[RPBE//PBE0-D3(BJ)] gas-phase reaction Al(iPr-amd)(C2H5)2 → AlH(iPr-amd)(C2H5) + C2H4, iPr-amd: N,N'-diisopropylacetamidinate (remark: the same calculation in ωB97M-V missed its lab check on main-group barriers): activation enthalpy at 298 K (one step) = 198.3 kJ/mol
[rev-vdW-DF2//PBE0-D3(BJ)] the gas-phase reaction Al(N(CH3)2)(CH3)2 → AlH(CH3)2 + CH3NCH2 (remark: the same calculation in ωB97M-V missed its lab check on main-group barriers; the saddle lies below the separated products): activation enthalpy at 298 K (one step) = 141.1 kJ/mol
[PBE0-D3(BJ)] gas-phase reaction Ta(NtBu)(NEt2)3 + HF → Ta(NtBu)F(NEt2)2 + HNEt2 (remark: not checked against measurements; the reactants first form a complex; the barrier from the reactants' complex may be much higher): ΔH^‡ at 298 K for one step, referenced to isolated reactants = -34.0 kJ/mol, entropy change from separated reactants to the transition state of one step (298 K, 1 bar) = -159 J/(mol K)
[PBE0-D3(BJ)//ωB97X-D3(BJ)] TiI4 + SiH4 → Ti(SiH3)I3 + HI (silylation, gas phase) (remark: not checked against measurements): enthalpy barrier at 298 K with respect to the free reactants on the singlet potential energy surface = 170.2 kJ/mol
[r2SCAN-D4//ωB97X-D3(BJ)] gas-phase reaction Mo(MeCp)(CO)2(NO) + Si(OH)4 → Mo(OSi(OH)3)(CO)2(NO) + MeCpH, second reactant: a molecular model of a silanol, in a model with no Si-H; surface modeled: silica; MeCpH: 1-methylcyclopentadiene (remark: not checked against measurements; the saddle lies below the separated products; another of the model's groups binds in the highest saddle, which may lie too low; part of the path wasn't followed, so the barrier may be higher): enthalpy barrier at 298 K with respect to the free reactants on the singlet potential energy surface = 81.4 kJ/mol
[r2SCAN-D4//PBE0-D3(BJ)] gas-phase reaction Cd(NEtMe)2 → Cd(NHMe)(NEtMe) + C2H4 (remark: not checked against measurements; a lower saddle may have been missed): enthalpy of activation at 298 K (one step) = 231.1 kJ/mol
[PBE0-D3(BJ)] gas-phase reaction Bi(NEtMe)3 → Bi(NHMe)(NEtMe)2 + C2H4 (remark: not checked against measurements): enthalpy of activation at 298 K (one step) = 242.3 kJ/mol, ΔS^‡ for one step at 298 K, 1 bar = -5 J/(mol K)
[r2SCAN-D4//PBE0-D3(BJ)] gas-phase reaction AsCl3 + NH3 → AsCl2(NH2) + HCl (remark: not checked against measurements; the saddle lies below the separated products; the barrier from the reactants' complex may be much higher): ΔH^‡ at 298 K for one step, referenced to isolated reactants = 21.2 kJ/mol
[r2SCAN-D4//PBE0-D3(BJ)] the gas-phase reaction Ir(iPr-amd)(chd) + H2 → IrH(chd) + HiPr-amd, chd: 1,3-cyclohexadiene, iPr-amd: N,N'-diisopropylacetamidinato (remark: not checked against measurements; the saddle lies below the separated products; oxidative addition wasn't searched): ΔH^‡ at 298 K for one step, referenced to isolated reactants = 43.9 kJ/mol
[PW6B95-D3(BJ)//ωB97X-D3(BJ)] AlF3 + CH3 → AlF2 + CH3F (abstraction, gas phase) (remark: the same calculation in ωB97M-V missed its lab check on activation energies): ΔH‡(298 K) relative to separated reactants on the doublet surface = 176.9 kJ/mol
[ωB97M(2)//PBE0-D3(BJ)] gas-phase reaction Hf(NMe2)3(OiPr) → Hf(NMe2)3(OH) + propene (remark: not checked against measurements): enthalpy of activation at 298 K (one step) = 269.6 kJ/mol
[PW6B95-D3(BJ)//ωB97X-D3(BJ)] MoO2Br2 + SiCl3 → MoO2Br + SiBrCl3 (abstraction, gas phase) (remark: the same calculation in ωB97M-V missed its lab check on activation energies): ΔH‡(298 K) relative to separated reactants on the doublet surface = -16.9 kJ/mol